First-principles data

Q: What does rev-vdW-DF2 give for Al(N(CH3)2)3 adsorbed on Al/Ni-terminated NiAl(110) precovered with 2.4 dmap per nm² (1.64 nm² cell, dmap: 1-dimethylamino-2-propoxide) (remark: the surface itself rearranges; the layer rearranges into a higher form than its reference, and a lower one may exist; the layer has a lower arrangement that the search missed)?
A: The shortest Al–Ni bond length between adsorbate and surface is 2.38 Å, the shortest adsorbate-surface Al-Al bond length is 2.93 Å, the shortest N–Al bond length between adsorbate and surface is 2.03 Å, the largest Al-N bond length inside the adsorbate is 1.98 Å and the largest C-N bond length inside the adsorbate is 1.48 Å.